Computed values

At the DFT-PBEsol level, the URuGa(10-10) surface (space group P-62m) (17.4 Å thick layer) shows a surface energy γ of 1.87 J m⁻².
According to DFT-r2SCAN, BaLa4FeCu4O13 (space group P4/m) has an electronic density of states near the Fermi level (within about 0.4 eV) of 0.155 states/eV per atom, a spin polarisation of the electronic states near the Fermi level of -3.95 % and a maximum spin magnetic moment on a single atom of 3.804 Bohr magnetons.
According to vdW-DF-cx, the (100) surface of TaCo2Ni (space group I-4m2) (7.2 Å film) has a magnetization M of 0.34 μB per atom.
According to rVV10, a sheet of Li2ThBr6 (space group P-31m) (2 layers) has a theoretical lowest direct bandgap of 3.848 eV.
According to DFT (LDA), S-site Te in SnPt2SSe5 (space group P3m1) (1 in every 4 substituted) (remark: doubtful: it includes the strain energy of another functional's geometry) has an energy of substitution of -0.01 eV.
At the DFT-r2SCAN level, Bi substituting for In in Ti3InN (space group Pm-3m) (1 in 8) (remark: doubtful: the moment doesn't fit the electron count, so bands are partly filled on this k-mesh) shows a net spin magnetic moment per cell of 1.436 Bohr magnetons and a maximum spin magnetic moment on a single atom of 0.521 Bohr magnetons.
At the optB88-vdW level, a neutral Mg vacancy defect in Li2MgIrO4 (space group P2/m) (32-atom supercell, referenced to the pure elements) (remark: doubtful: it includes the strain energy of another functional's geometry) shows a formation enthalpy of 5.48 eV.
According to DFT-r2SCAN, Sc-site Zr in a sheet of ScInS3 (1 in every 4 substituted) (remark: doubtful) has a WF of 4.68 eV.
According to HISS, the FeNi2(001) surface (space group Cmcm) (7.0 Å thick layer) (remark: doubtful: the cells may be in different spin or electronic states, so their differences needn't come from the stated change) has an electronic density of states near the Fermi level (within about 0.2 eV) of 0.199 states/eV per atom, a spin polarisation of the electronic states near the Fermi level of 10.69 % and a maximum spin magnetic moment on a single atom of 3.468 Bohr magnetons.
According to DFT-r2SCAN, the LaNb2Al4(100) surface (space group I4/mmm) (10.5 Å thick layer) has an average nearest-neighbor distance of 2.755 Å, a slab thickness between the outermost nuclei of 9.588 Å and a smallest interatomic separation of 2.647 Å.
According to DFT (LDA), YSc3In2N6 (space group Pm) has a theoretical widest gap in the density of states around E_F of 1.097 eV and a theoretical electronic gap between occupied and empty levels of 1.097 eV.
At the DFT-r2SCAN level, B-site Al (3-fold site) in YNiB4 (space group I4/mmm) (1 in every 16 substituted) shows an electronic density of states near the Fermi level (within about 0.4 eV) of 0.256 states/eV per atom.
According to DFT-HSE06, Bi substituting for Pd (site 3 of 3) in vysotskite (PdS) (space group P42/m) (1 in 16) has a theoretical widest gap in the density of states around E_F of 0.379 eV and a theoretical electronic gap between occupied and empty levels of 0.000 eV. Experiment gives undoped PdS (P42/m) a band gap of 1.6 eV.
At the DFT-PBEsol level, Sc2CrH6 (space group Fm-3m) (remark: without LO-TO splitting) shows an ω_max(Γ) of 1710 1/cm.
According to BEEF-vdW, Mn substituting for Ti in Ti3Sn (space group Pm-3m) (1 in 24) has an electronic density of states near the Fermi level (within about 0.4 eV) of 1.513 states/eV per atom, a spin polarisation of the electronic states near the Fermi level of 0.33 % and a maximum spin magnetic moment on a single atom of 3.225 Bohr magnetons.
At the DFT-HSE06 level, the ZrCoGe(100) surface (space group Pnma) (13.0 Å thick layer) (remark: doubtful: it includes the strain energy of another functional's geometry) shows a surface energy γ of 2.21 J m⁻².